Computed values

When tricarbonyl(trimethylenemethane)ruthenium adsorbed on a full inhibitor layer of benzotriazole (bound by benzotriazole + NH2* → C6H4N3* + NH3; 3.4 per nm²) on amorphous Si3N4 with 4.3×10¹⁴ cm⁻² NH2 and 4.3×10¹⁴ cm⁻² NH (lateral cell area: 1.16 nm²) is calculated with HSE06-D3(BJ)//r2SCAN+rVV10 (remark: not checked against measurements; one patch of a glass that a learned potential made; the slab has a lower form), the molecular adsorption energy (negative if bound) is -0.63 eV.
When bis(ethylcyclopentadienyl)ruthenium adsorbed on a full inhibitor layer of methanethiol (bound by MeSH → CH3S* + ½ H2; 6.2 per nm²), less one molecule per cell, on bare TiN(100) (1.78 nm² cell) is calculated with optB88-vdW//r2SCAN+rVV10 (remark: not checked against measurements), the molecular adsorption energy (negative if bound) is -0.84 eV.
When a two-atom system of uncharged H and Ga in free space (lowest-energy electronic solution found, vs. two non-interacting atoms) is calculated with scalar-relativistic r2SCAN (remark: not checked against measurements), the interaction energy (1.2 Å apart) is -0.805 eV and the interaction energy (1.3 Å apart) is -1.820 eV.
We ran DFT (r2SCAN) on an O atom (bonded to 2 In and 1 Zn at 1.98 to 2.11 Å) in amorphous oxide with a metal composition of In:Ga:Zn = 5:1:3 (pristine, quenched model 1) (remark: such values missed their lab check; a learned potential made the glass) and found that its quadrupole coupling C_Q of ¹⁷O is 5.44 MHz and its field-gradient asymmetry η is 0.28.
We ran RPBE//rev-vdW-DF2 on the reaction H2* + Cl* → HCl* + H* on Al-terminated θ-CuAl2(001) and found that its activation barrier from the separately adsorbed reactants is 1.59 eV.
We ran r2SCAN+rVV10 on a C atom (in C2H5S; bonded to 2 H, C and S) of reacted EtSH (split into C2H5S (on Si) and H (on Si)) on clean NiSi(010) surface (indexed in Pnma with b as the shortest axis) (surface concentration Γ = 0.89 nm⁻²) (remark: the thin slab distorts; the surface is metastable, as it has a lower form; other products may be lower) and found that its shortest bond length C-H is 1.09 Å, its longest bond length C-H is 1.10 Å, its bond length C-C is 1.51 Å, its bond length C-S is 1.83 Å and its height above the adsorbate-free surface's top heavy atom is 2.7 Å.
When an F atom (bonded to Ga of the surface; F-surface Ga 1.75 Å) of reacted NF3 (split into NO (with O from the slab, on O), F (on In and Zn) and 2 × F (on Ga)) on bare amorphous InGaZnO4 (coverage 0.86 per nm²) is calculated with r2SCAN+rVV10 (remark: one small patch, and a learned potential made the glass; other products may be lower), the height above the adsorbate-free surface's top heavy atom is -1.1 Å.
When the reaction Ta(NMe2)5 → Ta(NMe2)4* + NMe2* (Ta(NMe2)5 = pentakis(dimethylamido)tantalum) at a full inhibitor layer of butanethiol (bound by BuSH → C4H9* + S* + ½ H2; 2.7 per nm²) on clean (110) facet of W (1.48 nm² supercell, gas pressure 10 Pa) is calculated with transition-state theory on rev-vdW-DF2//r2SCAN+rVV10 (remark: not checked against measurements; a product has no bond to the surface, and might desorb; an unconfirmed saddle; the inhibitors move aside, over an unknown barrier; the product can fall back, so it assumes a further step that takes 1 s; with estimated vibrations), the log10 of the net rate per site in s⁻¹, ignoring competing reactions (150 °C) is -20.9, the log10 of the net rate per site in s⁻¹, ignoring competing reactions (250 °C) is -20.2 and the log10 of the net rate per site in s⁻¹, ignoring competing reactions (350 °C) is -19.8.
We ran ωB97M-V/SMD//B3LYP-D4 on H3PO4-assisted hydrolysis of the Si–N bond in the silicon nitride cluster model Si(NHSiH3)F2-NHSiH3 in aqueous solution (plus 3 explicit H2O, etchant conc. 1 M, proceeding associatively) (remark: this method missed its lab check; ωB97M-V's Si-N barriers are far below those from measured etch rates) and found that its gas-phase electronic part of the Gibbs energy barrier at 25 °C is 107.1 kJ/mol, its continuum solvation part of the Gibbs energy barrier at 25 °C is -41.1 kJ/mol, its zero-point part of the Gibbs energy barrier at 25 °C is 0.1 kJ/mol, its thermal enthalpy part of the Gibbs energy barrier at 25 °C is -0.1 kJ/mol and its entropic (-TΔS) part of the Gibbs energy barrier at 25 °C is -1.9 kJ/mol.
When the reaction LaI2* + F* + HI(g) → LaI3* + HF(g) at a top La atom (originally bonded to 9 F) on LaF3(0001) (1.33 nm² cell) is calculated with r2SCAN+rVV10 (remark: not checked against measurements), the reaction energy of the ligand's uptake is -0.08 eV.
We ran DFT (r2SCAN) on an added Rh atom in a-Pd80Si20 (inserted into the largest voids, then relaxed, average over sites) (remark: a learned potential made the glass) and found that its Bader charge of Rh (at rest) is -0.46 e, its Bader volume of Rh (at rest) is 16.0 Å³, its magnetic moment of Rh (at rest) is 0.0 μB and its distance from Rh to its nearest atom (at rest) is 2.32 Å.
We ran rev-vdW-DF2 on the reaction tmeda* → CH3N(CH3)CH2CHN(CH3)CH3* + H* on Ni-terminated δ-Ni2Si(100) (axes b < a < c) (tmeda: tetramethylethylenediamine) and found that its C-H distance in the transition state (breaking bond) is 1.54 Å, its magnitude of the transition state's imaginary frequency (rigid slab) is 838 cm-1, its net Bader charge on the adsorbate in the transition state is 0.13 e and its zero-point correction to the forward barrier is -0.21 eV.
When a F atom occupying a S lattice site (F_S) in 2H-MoS2 (P6_3/mmc, no. 194) (Δμ_i = 0 for all elements, relative to the elemental phases) is calculated with rev-vdW-DF2 with HSE06 band edges (remark: not checked against measurements), the formation energy with Fermi level in mid gap is -0.33 eV and the most stable charge with Fermi level in mid gap is 1 e.
We ran PBE0-D3(BJ)/SMD//B3LYP-D4 on the aqueous cleavage of the Si-C bond of Si(OH)3-CH2Cl (a cluster model of a low-k film, as made or after a plasma) by OH⁻ (plus 3 explicit H2O, etchant conc. 1 M, proceeding associatively) (remark: this method missed its lab check) and found that its Gibbs energy barrier at 25 °C (largest rise from the reactants or any minimum reached first) is 100.4 kJ/mol and its log10 of the Eyring rate per bond in s⁻¹ (25 °C, 1 mol/L of etchant) is -4.8.
We ran r2SCAN+rVV10 on polar orthorhombic (space group No. 29) Hf0.5Zr0.5O2 with Sc on 6.25% of cation sites, compensating V_O on 1.56% and uncompensated V_O on 3.12% of O sites (stress-free, one Hf15Zr15Sc2O61 SQS, monodomain, 1 = long axis, 3 = polarization direction with fluorite as the nonpolar reference) (remark: not checked against measurements) and found that its elastic constant C11 is 364 GPa, its elastic constant C22 is 376 GPa, its elastic constant C33 is 366 GPa, its elastic constant C23 is 126 GPa, its elastic constant C13 is 113 GPa and its elastic constant C12 is 147 GPa.
We ran LDA on r2SCAN geometries on the coherent twin boundary on (111) in InSb (F-43m) (a rotation twin, under 3% tensile strain along the plane's normal, counting the work against that constant stress) (remark: not checked against measurements) and found that its fault energy is 16.1 mJ/m².